Computed values

With LAK, we obtain for orthorhombic Ti4W2NbMoSi8 (#38) (remark: doubtful: it includes the strain energy of another functional's geometry) a formation energy of -0.24 eV per atom.

Calculations on Hf3Sn3N8 (R-3m) with DFT-PBE yield a formation energy of -0.68 eV per atom.

With DFT-PBE, we obtain for an isolated sheet of Ta2Rh2TeS7 a formation energy of -0.79 eV per atom.

Calculations on Pb4SnSe5 (R-3m) with DFT-PBEsol yield a formation energy of -0.52 eV per atom.

With DFT-PBEsol, we obtain for wolframite-type ScTaO4 (P2/c) a formation energy of -3.28 eV per atom.

With MACE-MPA-0 (machine-learned potential), we obtain for tetragonal NaPb2LaTi4O12 (#111) a formation energy of -2.81 eV per atom.

Calculations on cubic In4As3N (#221) with DFT-PBE (remark: doubtful: it includes the strain energy of another functional's geometry) yield a formation energy of 0.32 eV per atom.

With DFT-PBEsol, we obtain for an isolated sheet of ZrSnTe10 (remark: doubtful: it includes the strain energy of another functional's geometry) a formation energy of -0.16 eV per atom.

Calculations on Sr2SnPbO6 (Fm-3m) with MACE-MPA-0 (machine-learned potential) yield a formation energy of -2.05 eV per atom.

With r2SCAN+rVV10, we obtain for Sc2TaNbRu4Si4 (Pm) (remark: doubtful: it includes the strain energy of another functional's geometry) a formation energy of -0.82 eV per atom.

With PET-OMat-S (machine-learned potential), we obtain for Pt3NiSi4 (Pm) a formation energy of -0.61 eV per atom.

With DFT (LDA), we obtain for MoPI (P63mc) (remark: doubtful: it includes the strain energy of another functional's geometry) a formation energy of -0.20 eV per atom.

With RPBE, we obtain for an isolated sheet of ordered MoTe0.5S1.5 (remark: doubtful: it includes the strain energy of another functional's geometry) a formation energy of -0.66 eV per atom.

With DFT-PBE, we obtain for trigonal Si2SbAs3O14 (#143) a formation energy of -1.51 eV per atom.

With DFT-PBE, we obtain for NbPt2Al3 (Pmc21) a formation energy of -0.65 eV per atom.

Calculations on monoclinic FePdSi2 (#4) with MACE-MPA-0 (machine-learned potential) yield a formation energy of -0.42 eV per atom.